Computed values

| compound | symmetry | case | theory | remark | isotropic ⁶⁹Ga hyperfine coupling a [MHz] | axial ⁶⁹Ga hyperfine coupling b (A∥ = a + 2b) [MHz] |
|---|---|---|---|---|---|---|
| wurtzite GaN | P63mc | As on N's site next to Fe on Ga's site, charge 0, spin 5/2, about C3v symmetry, nucleus: Ga with 4 N at 1.94 to 1.97 Å, 4.71 Å from the atom with the most spin | PBEsol on HSE06 geometries | the isotropic part lacks core polarization | 9.29 | 0.68 |
| monoclinic gallium oxide | - | beryllium–vacancy defect pair (Be_Ga–V_Ga), charge -1, spin 1/2, on the Ga site with 4 O at a mean 1.84 Å and the Ga site with 6 O at a mean 2.00 Å, about C1 symmetry, nucleus: Ga with 5 O at 1.86 to 2.05 Å, 2.72 Å from the atom with the most spin | DFT-HSE06 | this charge is never the stable one; the ground state is unsure; the isotropic part lacks core polarization | -10.5 | 1.02 |